Computed values

rhombohedral MoS2 (0001) on InGaAs2 (112) [zincblende (110)] was studied in r²SCAN+rVV10, where its W_sep equals 0.253 J/m², its shortest interatomic distance across the interface equals 3.30 Å and its interface dipole (ID) equals 0.138 eV. SnF4 (001) on hexagonal MoS2 (0001) was studied in r²SCAN+rVV10, where its W_sep equals 0.220 J/m², its shortest interatomic distance across the interface equals 3.04 Å and its interface dipole (ID) equals 1.29 eV. Zr (10-11) on TaB (010), fit 3 was studied in r²SCAN+rVV10, where its W_sep equals 5.19 J/m², its shortest interatomic distance across the interface equals 2.74 Å and its ΔΦ (Zr relative to TaB) equals -0.524 eV. Within r²SCAN+rVV10, Co2FeAl (110) on Ta (110) is found to have a W_sep of 4.93 J/m², a shortest interatomic distance across the interface of 2.53 Å and a ΔΦ (Co2FeAl relative to Ta) of -0.110 eV. ScB2 (10-11) on AuSn (10-10) was studied in r²SCAN+rVV10, where its W_sep equals 2.00 J/m², its shortest interatomic distance across the interface equals 2.13 Å and its ΔΦ (ScB2 relative to AuSn) equals -0.543 eV. Within r²SCAN+rVV10, P-3m1 Ag2F(01-11) on Fm-3m Cu(100), fit 2 is found to have a W_sep of 2.06 J/m², a shortest interatomic distance across the interface of 2.25 Å and a ΔΦ (Ag2F relative to Cu) of 0.125 eV. Within r²SCAN+rVV10, NdGa2 (0001) on β-W (111) is found to have a W_sep of 4.63 J/m², a shortest interatomic distance across the interface of 2.66 Å and a ΔΦ (NdGa2 relative to W) of 0.109 eV. Within r²SCAN+rVV10, Pt (100) on Ti3AlC (100) is found to have a W_sep of 5.23 J/m², a shortest interatomic distance across the interface of 2.43 Å and a ΔΦ (Pt relative to Ti3AlC) of 2.04 eV. Within r²SCAN+rVV10, Pt2Si (100) on Zr3GeO8 (103) (remark: this method failed a lab check: work of separation) is found to have a W_sep of 1.74 J/m². Within r²SCAN+rVV10, ZnTe (110) on BaSnO3 (110), fit 2 is found to have a W_sep of 1.12 J/m², a shortest interatomic distance across the interface of 1.97 Å and an interface dipole (ID) of 0.765 eV. Fe (110) on Co2B (211) was studied in r²SCAN+rVV10, where its W_sep equals 5.31 J/m², its shortest interatomic distance across the interface equals 1.97 Å and its ΔΦ (Fe relative to Co2B) equals -0.0515 eV. Im-3m Na(100) on Fm-3m HfN(100) was studied in r²SCAN+rVV10, where its W_sep equals 0.678 J/m², its shortest interatomic distance across the interface equals 2.51 Å and its ΔΦ (Na relative to HfN) equals 0.539 eV.